Calculations on Sr5Au2Ge2 (space group Cmce) with DFT-r2SCAN yield an electrons per atom (filled shells, Au 5d) of 9.9, a band centre from the Fermi level (filled shells, Au 5d) of -4.69 eV, an electrons per atom (filled shells, Ge 4s) of 1.7, a band centre from the Fermi level (filled shells, Ge 4s) of -7.76 eV, an electrons per atom (filled shells, Ge 4p) of 3.9 and a band centre from the Fermi level (filled shells, Ge 4p) of -1.50 eV.

With r2SCAN+rVV10, we obtain for C17H19ClN2O (space group #2) a volume of 9 Å³/atom.

Calculations on Tl3PaU2Te6 (space group #12) with r2SCAN+rVV10 yield a states at the Fermi level per eV per atom of its element (Tl 6s) of 0.002, a states at the Fermi level per eV per atom of its element (Tl 6p) of 0.021, a states at the Fermi level per eV per atom of its element (Pa 6d) of 0.21, a states at the Fermi level per eV per atom of its element (Pa 5f) of 1.44, a states at the Fermi level per eV per atom of its element (U 6d) of 0.34 and a states at the Fermi level per eV per atom of its element (U 5f) of 0.21.

With DFT-r2SCAN, we obtain for Ti2Se3 (space group #11) an energy of formation of -1.4 eV/atom.

With r2SCAN+rVV10, we obtain for the 57Fe Mössbauer spectrum of FeUCl6 (space group C2/m) an isomer shift against α-iron (Fe) of 1.00 mm/s, a quadrupole splitting (Fe) of 2.84 mm/s, a field gradient Vzz (Fe) of 16.9 ×10²¹ V/m², a field gradient's asymmetry (Fe) of 0.25 and a spin moment in atomic sphere (Fe) of 3.58 μB.

Calculations on Zr2TaMo (space group P4mm) with DFT-r2SCAN yield a permittivity at 633 nm (ε1) of 0.65 and a permittivity at 633 nm (ε2) of 22.

With r2SCAN+rVV10, we obtain for FrEuPS4 (space group #11) a mean electron mass of 0.66 m_e.

With DFT-r2SCAN, we obtain for Sr2CaZn6 (space group P6/mmm) a shear modulus of 16.1 GPa, a Young's modulus of 42.5 GPa, a Poisson ratio of 0.32, a density of 4.67 g/cm³, a hydrostatic bulk modulus of 37.4 GPa and a universal anisotropy index of 0.59.

With r2SCAN+rVV10 shifted to the HSE06 gap, we obtain for Rb2BaNpS4 (space group #10) a calculated onset above band gap of 0.27 eV, an onset of direct absorption at 10 per μm of 3.09 eV, a direct absorption at 589 nm of 0.00 per μm and an efficiency of an ideal solar cell 0.5 μm thick by direct absorption of 9.8 %.

With DFT-r2SCAN, we obtain for Ba2PdAg (space group #11) an interband ε2 (0.5 eV) of 11, an interband ε2 (0.75 eV) of 10, an interband ε2 (1 eV) of 11, an interband ε2 (1.25 eV) of 16, an interband ε2 (1.5 eV) of 16 and an interband ε2 (2 eV) of 11.

With DFT-r2SCAN, we obtain for Ta5W4Mn (space group #123) a bulk modulus of 256 GPa.

Calculations on Cs2LiNiF6 (space group #12) with r2SCAN+U yield a mean Bader basin volume (Cs) of 33.8 Å³, a mean Bader basin volume (Li) of 2.8 Å³, a mean Bader basin volume (Ni) of 7.0 Å³ and a mean Bader basin volume (F) of 14.8 Å³.